1. kotoite-type Mg$_3$B$_2$O$_6$, -1.5% biaxial strain parallel to (010): GGA-PBEsol longest distance from B to its first shell of neighbours 1.394 Å, strain normal to the (010) plane 0.924 %
2. BAl$_3$As$_4$ (Amm2), -1.5% biaxial strain parallel to (100): GGA-PBEsol longest distance from B to its first shell of neighbours 2.268 Å, strain normal to the (100) plane 1.001 %